According to DFT (r2SCAN), a Ga atom (with a share of the trapped electrons; neighbours O at 1.84, 1.90 and 2.03 Å; nearest metal Zn at 2.56 Å; 1.59 Å from the defect) at an O vacancy (charge 0; the missing O was bonded to 2 In, 1 Ga and 1 Zn; nearest metals Ga at 1.6 Å, In at 1.9 Å, Zn at 2.3 Å, In at 2.7 Å and Ga at 3.0 Å) in amorphous multicomponent oxide with In, Ga and Zn cations in a mole ratio of 1:1:2 (remark: such values missed their lab check; a learned potential made the glass; includes a lasting rearrangement of the glass) has a quadrupole coupling C_Q of ⁷¹Ga of 22.6 MHz and a field-gradient asymmetry η of 0.62.

At the HSE06 on r²SCAN geometries level, a Ga atom (bonded to 5 O; 3.42 Å from the defect) at an O vacancy (charge +2; the missing O was bonded to 3 Ga; nearest metals Ga at 1.5 Å, Ga at 2.0 Å, Ga at 2.8 Å, Ga at 3.0 Å and Ga at 3.4 Å) in amorphous GaZnO_x (Ga/Zn = 5/1) (remark: such values missed their lab check; a learned potential made the glass) shows a quadrupole coupling C_Q of ⁷¹Ga of 9.1 MHz.

At the DFT (r2SCAN) level, a Ga atom (bonded to 4 O; to 5 O without the defect; 3.89 Å from the defect) at an O vacancy holding one H (charge +1; as H on metal; the missing O was bonded to 3 Ga; nearest metals Ga at 1.9 Å, Ga at 2.2 Å, Ga at 2.2 Å, Ga at 3.2 Å and Ga at 3.4 Å) in Ga2O3 in the amorphous phase (remark: such values missed their lab check; a learned potential made the glass) shows a quadrupole coupling C_Q of ⁷¹Ga of 10.8 MHz and a field-gradient asymmetry η of 0.83.

According to HSE06 on r²SCAN geometries, a Ga atom (bonded to 4 O; 3.07 Å from the defect) at interstitial H (charge -1; as a hydroxyl; nearest metals Zn at 2.4 Å, Ga at 2.4 Å, Zn at 2.4 Å, Zn at 2.7 Å and Ga at 3.1 Å) in amorphous multicomponent oxide with In, Ga and Zn cations in a mole ratio of 2:1:3 (remark: such values missed their lab check; a learned potential made the glass; it may ionize in a larger cell; metals trap two of the electrons, and in HSE06 such forms are almost never as stable as charge +1) has a quadrupole coupling C_Q of ⁷¹Ga of 12.7 MHz.

According to HSE06 on r²SCAN geometries, a Ga atom (with a share of the trapped electrons; neighbours O at 1.87, 1.93 and 2.01 Å; nearest metal In at 2.56 Å; 3.28 Å from the defect) at interstitial H (charge -1; as a hydroxyl; nearest metals In at 2.4 Å, Ga at 2.5 Å, Ga at 2.7 Å, In at 2.8 Å and In at 2.8 Å) in amorphous multicomponent oxide with In, Ga and Zn cations in a mole ratio of 1:4:1 (remark: such values missed their lab check; a learned potential made the glass; metals trap two of the electrons, and in HSE06 such forms are almost never as stable as charge +1; includes a lasting rearrangement of the glass) has a quadrupole coupling C_Q of ⁷¹Ga of -31.5 MHz and a field-gradient asymmetry η of 0.10.

According to HSE06 on r²SCAN geometries, a Ga atom (bonded to 4 O; 3.88 Å from the defect) at interstitial H (charge -1; as H on metal; nearest metals Zn at 1.7 Å, Zn at 1.7 Å, Ga at 3.1 Å, Ga at 3.2 Å and Ga at 3.4 Å) in amorphous GaZnO_x (Ga/Zn = 1/1) (remark: such values missed their lab check; a learned potential made the glass; usually not the lowest form at this charge) has a quadrupole coupling C_Q of ⁷¹Ga of 22.6 MHz.

At the LAK on r²SCAN geometries level, a Ga atom (bonded to 5 O; to 4 O without the defect; 3.17 Å from the defect) at an O vacancy (charge +2; the missing O was bonded to 1 Ga and 2 Zn; nearest metals Zn at 2.1 Å, Ga at 2.1 Å, Zn at 2.9 Å, In at 2.9 Å and Ga at 3.1 Å) in a-InGaZnO4 model prepared by cooling at 3 K/ps (remark: such values missed their lab check; a learned potential made the glass; includes a lasting rearrangement of the glass) shows a quadrupole coupling C_Q of ⁷¹Ga of 19.5 MHz.

According to HSE06 on r²SCAN geometries, a Ga atom (bonded to 4 O and 1 H; to 5 O without the defect; 1.88 Å from the defect) at an O vacancy holding one H (charge +1; as H on metal; the missing O was bonded to 4 Ga; nearest metals Ga at 1.9 Å, Ga at 2.1 Å, Ga at 2.5 Å, Ga at 2.7 Å and Ga at 3.0 Å) in amorphous InGaO_x (In/Ga = 1/5) (remark: such values missed their lab check; a learned potential made the glass; the structure isn't a minimum in HSE06; includes a lasting rearrangement of the glass; the sign means little, as η is near 1) has a quadrupole coupling C_Q of ⁷¹Ga of 11.0 MHz.

At the HSE06 on r²SCAN geometries level, a Ga atom (bonded to 4 O at 1.80 to 1.86 Å) (the higher in coupling of 2 such) in amorphous multicomponent oxide with In, Ga and Zn cations in a mole ratio of 1:3:2 (defect-free, quenched sample 6) (remark: such values missed their lab check; a learned potential made the glass) shows a quadrupole coupling C_Q of ⁷¹Ga of 7.8 MHz.

At the DFT (r2SCAN) level, a Ga atom (bonded to 4 O at 1.81 to 1.87 Å) in amorphous In-Ga oxide (In:Ga = 1:2) (defect-free, quenched sample 6) (remark: such values missed their lab check; a learned potential made the glass) shows a quadrupole coupling C_Q of ⁷¹Ga of 17.0 MHz and a field-gradient asymmetry η of 0.59.

According to HSE06 on r²SCAN geometries, a Ga atom (bonded to 4 O at 1.83 to 1.87 Å) (the lower in coupling of 2 such) in amorphous In-Ga-Zn oxide (In:Ga:Zn = 1:3:6) (defect-free, quenched sample 7) (remark: such values missed their lab check; a learned potential made the glass) has a quadrupole coupling C_Q of ⁷¹Ga of -7.5 MHz.

According to DFT (r2SCAN), a Ga atom (bonded to 4 O; 2.92 Å from the defect) at an O vacancy with one H 3.2 Å away (charge -1; as H on metal; the missing O was bonded to 1 In and 2 Ga; the metals nearest to the vacant site are In at 1.7 Å, Ga at 1.7 Å, Ga at 2.2 Å, Ga at 2.6 Å and Ga at 3.5 Å) in amorphous InGaO_x (In/Ga = 1/1) (remark: such values missed their lab check; a learned potential made the glass; metals trap two of the electrons, and in HSE06 such forms are almost never as stable as charge +1; includes a lasting rearrangement of the glass) has a quadrupole coupling C_Q of ⁷¹Ga of 9.9 MHz and a field-gradient asymmetry η of 0.40.